Simulation summary

Crystal, Symmetry, Case, Theory, Result
ZrTeS4, P2/m, "nanosheet, 3 ML", HISS+SOC, calculated smallest direct gap 1.761 eV; hole mass (harmonic mean over directions) 0.175 m_e
YNi4In, F-43m, "neutral N interstitial, 24-atom cell, from the pure elements", r2SCAN meta-GGA, defect formation energy 0.62 eV